First-principles data

AlGaS<sub>3</sub> in Pmm2 | PET-OMAD-S (machine-learned potential) | volume 21.3 Å³/atom